First-principles data

orthorhombic cesium lithium neptunium sulfide CsLiNpS3 in Cmcm, No. 63 by r²SCAN -> magnetic moment 0.0 μB/atom
monoclinic potassium thallium oxide KTlO in C2/m, No. 12 by r2SCAN+rVV10 -> magnetic moment 0.0 μB/atom
orthorhombic ScPtCu intermetallic in Pnma, No. 62 by r²SCAN -> magnetic moment 0.0 μB/atom
cubic thallium strontium oxide Tl2SrO4 in Fd-3m, No. 227 by r2SCAN+rVV10 -> magnetic moment 0.0 μB/atom
orthorhombic magnesium copper arsenide MgCuAs in Pmmm, No. 47 by r²SCAN -> magnetic moment 0.0 μB/atom
LiSbSe2 in P-3m1 by HSEsol -> magnetic moment 0.0 μB/atom
orthorhombic zirconium boride Zr3B4 in Immm, No. 71 by r²SCAN -> magnetic moment 0.0 μB/atom
rhombohedral cesium rubidium lanthanum fluoride CsRb2LaF6 in R3, No. 146 by r²SCAN -> magnetic moment 0.0 μB/atom
RbLiHg2Br6 in P1 by r2SCAN+rVV10 -> magnetic moment 0.0 μB/atom
tetragonal plutonium carbide PuC in I4/mmm, No. 139 by r²SCAN -> magnetic moment 2.1 μB/atom
triclinic thallium rhodium tin bromide TlRhSnBr6 in P1, No. 1 by vdW-DF-cx -> magnetic moment 0.0 μB/atom
orthorhombic Mn2PtGa2 intermetallic in Cmmm, No. 65 by r2SCAN+rVV10 -> magnetic moment 0.0 μB/atom
LiVS2 in P-3m1 by r2SCAN+rVV10 -> magnetic moment 0.0 μB/atom
orthorhombic calcium hafnium telluride Ca2HfTe4 in Cmmm, No. 65 by r2SCAN+rVV10 -> magnetic moment 0.0 μB/atom
NaFeNbO4 in Cm by r2SCAN+U -> magnetic moment 0.0 μB/atom
triclinic ZnCu2B2S5 in P1, No. 1 by r²SCAN -> magnetic moment 0.0 μB/atom
tetragonal gold iridium fluoride AuIrF8 in P-42_1m, No. 113 by GGA-PBE -> magnetic moment 0.3 μB/atom
Rb2TaBr6 in Fm-3m by r2SCAN+rVV10 -> magnetic moment 0.1 μB/atom
orthorhombic Cs4O4C in Cmc2_1, No. 36 by r²SCAN -> magnetic moment 0.0 μB/atom
monoclinic gold gallium selenide AuGaSe2 in Cc, No. 9 by r2SCAN+rVV10 -> magnetic moment 0.0 μB/atom
monoclinic RuNiLaNaO6 in Pc, No. 7 by r2SCAN+U (remark: the magnetic order is undecided) -> magnetic moment 0.0 μB/atom
WOsIr in Pnma by r²SCAN -> magnetic moment 0.0 μB/atom
monoclinic W3Te2SeS3 in Cm, No. 8 by r2SCAN+D4 -> magnetic moment 0.0 μB/atom
cubic potassium sodium uranium oxide KNa3U4O12 in Im-3, No. 204 by r2SCAN+U -> magnetic moment 0.0 μB/atom
orthorhombic zirconium manganese iridium silicide Zr2MnIrSi2 in Pmn2_1, No. 31 by r²SCAN -> magnetic moment 0.0 μB/atom
Rb3TlBr6 in R-3c by r2SCAN+rVV10 -> magnetic moment 0.0 μB/atom
W2IrC in P-6m2 by GGA-PBE -> magnetic moment 0.0 μB/atom
hexagonal yttrium tantalum vanadium boride YTaVB6 in P6mm, No. 183 by GGA-PBE -> magnetic moment 0.0 μB/atom
KLa2CuTe6 in C2/c by r2SCAN+rVV10 -> magnetic moment 0.0 μB/atom
orthorhombic strontium calcium cobalt hydride SrCaCoH5 in Imm2, No. 44 by r²SCAN -> magnetic moment 0.0 μB/atom
Ac2O2Se in P-3m1 by r²SCAN -> magnetic moment 0.0 μB/atom
NiAs-type PtSn in P63/mmc by r²SCAN -> magnetic moment 0.0 μB/atom